First-principles data

Crystal; Space group; Case; Functional; Result; measured
rhombohedral magnesium aluminum zirconium oxide MgAl2ZrO6; R32; -; DFT-PBE; "density 4.536 g/cm³; mean distance to the nearest neighbour 1.927 Å; lattice constant a 5.154 Å; lattice constant c 12.68 Å; mean distance from the Mg site to its 12 nearest neighbours 2.612 Å"; -
orthorhombic Ga3BP3Sb; Pmm2; -; DFT (LDA); "density 4.744 g/cm³; mean distance to the nearest neighbour 2.261 Å; lattice constant a 3.721 Å; lattice constant b 3.772 Å; lattice constant c 10.84 Å; mean distance from the B site to its 4 nearest neighbours 2.198 Å"; -
hexagonal palladium silicide PdSi2; P63/mmc; -; DFT-PBE; "density 5.876 g/cm³; mean distance to the nearest neighbour 2.606 Å; lattice constant a 4.436 Å; lattice constant c 5.392 Å; mean distance from the Si site to its first shell of neighbours 2.823 Å"; -
Pb2ZrTiO6; R3m; -; DFT-r2SCAN; "density 7.975 g/cm³; mean distance to the nearest neighbour 2.053 Å; lattice constant a 5.735 Å; lattice constant c 14.24 Å; shortest distance from Pb to another atom 2.441 Å"; -
trigonal Ge2Ga2Se5; P-3m1; -; rev-vdW-DF2; "density 5.638 g/cm³; mean distance to the nearest neighbour 2.655 Å; lattice constant a 3.839 Å; mean distance from the Se site to its first shell of neighbours 2.729 Å"; -
rhombohedral intermetallic AgCoAl2; R3m; -; DFT-PBE; "density 6.112 g/cm³; mean distance to the nearest neighbour 2.603 Å; lattice constant a 2.837 Å; mean distance from the Co site to its 12 nearest neighbours 2.715 Å"; -
trigonal BeGeP2; P3m1; -; DFT-PBEsol; "density 3.453 g/cm³; mean distance to the nearest neighbour 2.199 Å; lattice constant a 3.641 Å; lattice constant c 6.014 Å; mean distance from the P site to its 4 nearest neighbours 2.252 Å"; -
fluorite CdF2; Fm-3m; under uniaxial strain of -1.5% in the [110] direction; DFT-PBEsol; "density 6.378 g/cm³; mean distance to the nearest neighbour 2.320 Å; shortest distance from F to its first shell of neighbours 2.320 Å; longest distance from F to its first shell of neighbours 2.349 Å; mean transverse strain 0.602 %"; unstrained CdF2 (Fm-3m): density = 6.33 g/cm³ (298 K)